Task: estimate the r²SCAN+rVV10 result for MnZn2P2 in P-4m2.
Answer: volume 17.5 Å³ per atom

Q: What does r²SCAN+U give for Mg2FeGaMo2O8 in Pmma?
A: The volume is 11.2 Å³ per atom.

Q: What does r²SCAN+rVV10 give for CsMoO3F in P-421m?
A: The volume is 16.2 Å³ per atom.

Task: estimate the r2SCAN meta-GGA result for SrCa2BiN3 in C2/m.
Answer: volume 21.8 Å³ per atom

Task: estimate the r2SCAN meta-GGA result for SrSnO in P21/m.
Answer: volume 24.0 Å³ per atom

Q: What does r2SCAN meta-GGA give for PaMnAl in Imma?
A: The volume is 18.1 Å³ per atom.

Task: estimate the r2SCAN meta-GGA result for Hf2GeO6 in C2/c.
Answer: volume 10.6 Å³ per atom

Q: What does r2SCAN meta-GGA give for Li5N in C2/c?
A: The volume is 16.2 Å³ per atom.

Q: What does r2SCAN meta-GGA give for Fe2CoB2 in P4/mbm?
A: The volume is 8.6 Å³ per atom.

Q: What does HSE06 hybrid DFT give for Cs2CoO3 in Cmcm?
A: The volume is 22.7 Å³ per atom.

Q: What does r2SCAN meta-GGA give for Ba2NiAlN3 in P21/c?
A: The volume is 18.3 Å³ per atom.

Task: estimate the r2SCAN meta-GGA result for Sc2CoP in Amm2.
Answer: volume 16.7 Å³ per atom

Task: estimate the r2SCAN meta-GGA result for VPt2Al3 in Pmma.
Answer: volume 14.8 Å³ per atom

Task: estimate the r²SCAN+rVV10 result for RhSbTeO6 in P-1.
Answer: volume 12.2 Å³ per atom

Task: estimate the r2SCAN meta-GGA result for AuSbO4 in P21/m.
Answer: volume 12.7 Å³ per atom

Task: estimate the r²SCAN+rVV10 result for BaWC2 in I4/mmm.
Answer: volume 19.8 Å³ per atom